Calculated properties

crystal & functional & shortest bond from adsorbate C to surface Mo [Å] & shortest bond from adsorbate O to surface Mo [Å] & longest C-C bond length within the adsorbate [Å] & C-O bond length within the adsorbate [Å] \\
\hline
CH2CCHC(CH2)OH adsorbed on Mo(111) & rev-vdW-DF2 & 2.21 & 2.35 & 1.46 & 1.38 \\